DFT results

orthorhombic NdTiTe3 (Pnma) by HSE06+D3 => calculated density 7.38 g cm⁻³